DFT results

Within PW91, GaInO$_3$ (space group R$\bar{3}$) ([0001] axis strained uniaxially by +0.8%) is found to have a theoretical smallest direct gap of 1.961 eV. Measurements on unstrained GaInO3 (β-Ga2O3 type, C2/m) find a band gap of 3.3 eV (approximate).
Within HSE06@PBE, silicon clathrate VIII ([001] axis strained uniaxially by +2.4%) is found to have a theoretical smallest direct gap of 1.852 eV. Experiment gives unstrained Si (phase not stated) a smallest direct gap of 3.4 eV (4.2 K, at the Γ point).
CdS$_3$Zn$_2$ (space group I$\bar{4}$m2) ((001) in-plane biaxial strain of -2%) was studied in PBE+D3(BJ), where its theoretical smallest direct gap equals 1.574 eV.
tetragonal hafnium dioxide ((001) in-plane biaxial strain of +1.5%) was studied in HSE06@PBE, where its theoretical smallest direct gap equals 6.374 eV. As measured, unstrained HfO2 (phase not stated) has a smallest direct gap of 5.9 eV.
Within LDA, Mg$_2$SSe (space group Cm) is found to have a theoretical smallest direct gap of 2.634 eV.
Within HSE06, a two-dimensional crystal of Sb$_3$ScSe$_2$Te$_4$ (uniaxial ΔL/L$_0$ = +1.2% along the in-plane direction orthogonal to a shortest lattice vector) is found to have a theoretical smallest direct gap of 1.594 eV.
I$_2$PRb$_5$ (space group P4/mmm) was studied in r²SCAN+D4, where its theoretical smallest direct gap equals 1.125 eV.
cubic gallium(III) phosphide ((110) in-plane biaxial strain of +2%) was studied in PBEsol0, where its theoretical smallest direct gap equals 2.895 eV. As measured, unstrained GaP (F-43m) has a smallest direct gap of 2.9 eV.
Cu2InGaO4 (space group P-3m1) (+2.4% biaxial strain in the (0001) plane) was studied in PBE0, where its theoretical smallest direct gap equals 3.413 eV.
Within PBE0@PBE, Al$_4$SSe$_3$ (space group P3m1) (using the Ga$_4$Se$_3$S cell parameters) is found to have a theoretical smallest direct gap of 3.450 eV.
C$_4$Si$_3$Sn (space group P3m1) ((0001) in-plane biaxial strain of +2.25%) was studied in GFN1-xTB (tight binding), where its theoretical smallest direct gap equals 2.652 eV.
Within vdW-DF-cx, PtSSe (space group Cm) (using the SnSSe cell parameters) is found to have a theoretical smallest direct gap of 0.760 eV.